Computed values

Formula	Space group	Case	Functional	Sb isomer shift δ (vs. InSb) [mm/s]	Quadrupole coupling eQV_zz at the Sb site [mm/s]	Sb-site Vzz [×10²¹ V/m²]	Electric field gradient asymmetry η at the antimony nucleus
La4SbTeS2	Imma	Sb-121 Mossbauer data	r²SCAN+rVV10	1.19	0.50	-1.14	0.69